Simulation summary

Zr2HgN (Cmcm), on the lattice of Zr2ZnN | r2SCAN+D3(BJ)+SOC | N(E) within ~0.2 eV of E_F 0.411 states/eV per atom